{"formula": "Mo native oxide (a-MoO3 model, OH density 4.1 nm⁻²) versus a-SiO2 (OH density 4.1 nm⁻²)", "case": "initial uptake of (1-ethyl-1,4-cyclohexadiene)(ethylbenzene)ruthenium with no inhibitor, precursor pressure of 10 Pa", "xc": "transition-state theory on r2SCAN+rVV10 (no better than guessing on published processes)", "remark": "this method missed its lab check on sticking probabilities; first steps on ideal surfaces, not a film's selectivity; one patch of a glass that a learned potential made; the limits are for a further step that takes 1 s or no time; the reference surface relaxed to a lower form; the slab has a lower form; this approach missed its lab check on selectivity; uptake on SiO2 is rough; uptake on oxidised Mo may be too high", "lower bound on log10 of the oxidized Mo:SiO2 uptake-rate ratio at 150 °C": 0.0, "lower bound on log10 of the oxidized Mo:SiO2 uptake-rate ratio at 250 °C": 0.2, "lower bound on log10 of the oxidized Mo:SiO2 uptake-rate ratio at 350 °C": 0.9, "upper limit of the common logarithm of the ratio of the uptake rate on oxidized molybdenum to that on SiO2 at 150 °C": 4.4, "upper limit of the common logarithm of the ratio of the uptake rate on oxidized molybdenum to that on SiO2 at 250 °C": 7.4, "upper limit of the common logarithm of the ratio of the uptake rate on oxidized molybdenum to that on SiO2 at 350 °C": 8.5}